At the r²SCAN level, cubic cobalt disilicide in Fm-3m (fluorite structure, uniaxial compression along [111], other stress components relaxed) (remark: past the first instability in r2SCAN) shows a compressive true stress σ_true at 19.3% compressive strain of 72.2 GPa, a compressive true stress σ_true at 19.7% compressive strain of 72.2 GPa, a compressive true stress σ_true at 20% compressive strain of 71.8 GPa, a compressive true stress σ_true at 20.5% compressive strain of 71.5 GPa, a compressive true stress σ_true at 21% compressive strain of 70.5 GPa and a compressive true stress σ_true at 22% compressive strain of 54.6 GPa.
At the r²SCAN level, Cu in Fm-3m (in compression along [111], other stresses relaxed) shows a compressive true stress σ_true at 0.8% compressive strain of 1.89 GPa, a compressive true stress σ_true at 2% compressive strain of 4.83 GPa, a compressive true stress σ_true at 4% compressive strain of 9.81 GPa, a compressive true stress σ_true at 6% compressive strain of 14.8 GPa, a compressive true stress σ_true at 8% compressive strain of 19.4 GPa and a compressive true stress σ_true at 10% compressive strain of 23.4 GPa.
At the PBEsol level, cubic aluminum in Fm-3m (under [110] uniaxial compressive stress) (remark: past the first instability in r2SCAN) shows a compressive true stress σ_true at 14% compressive strain of 33.4 GPa, a compressive true stress σ_true at 16% compressive strain of 43.3 GPa, a compressive true stress σ_true at 18% compressive strain of 54.9 GPa, a compressive true stress σ_true at 20% compressive strain of 68.7 GPa, a compressive true stress σ_true at 22% compressive strain of 85.1 GPa and a compressive true stress σ_true at 24% compressive strain of 104.0 GPa.
At the RPBE level, Al2O3 in R-3c (corundum-type structure, in compression along [2-1-10], other stresses relaxed) shows a compressive true stress σ_true at 11% compressive strain of 35.0 GPa, a compressive true stress σ_true at 12% compressive strain of 34.2 GPa and a compressive true stress σ_true at 14% compressive strain of 25.8 GPa.
According to PBEsol, cubic iridium in Fm-3m (under [100] uniaxial compressive stress) (remark: past the first instability in r2SCAN) has a compressive true stress σ_true at 10% compressive strain of 49.4 GPa, a compressive true stress σ_true at 12% compressive strain of 55.6 GPa, a compressive true stress σ_true at 14% compressive strain of 57.7 GPa, a compressive true stress σ_true at 15% compressive strain of 56.6 GPa and a compressive true stress σ_true at 16% compressive strain of 52.3 GPa.
According to RPBE, tetragonal tungsten disilicide in I4/mmm (C11b phase, under uniaxial compressive stress along [100]) has a compressive true stress σ_true at 0.8% compressive strain of 3.08 GPa, a compressive true stress σ_true at 2% compressive strain of 7.78 GPa, a compressive true stress σ_true at 4% compressive strain of 15.9 GPa, a compressive true stress σ_true at 6% compressive strain of 24.1 GPa, a compressive true stress σ_true at 8% compressive strain of 32.1 GPa and a compressive true stress σ_true at 10% compressive strain of 39.5 GPa.
According to PBEsol, TiN in Fm-3m (in compression along [110], other stresses relaxed) has a compressive true stress σ_true at 12% compressive strain of 72.2 GPa, a compressive true stress σ_true at 14% compressive strain of 86.9 GPa, a compressive true stress σ_true at 16% compressive strain of 100.6 GPa and a compressive true stress σ_true at 18% compressive strain of 111.3 GPa.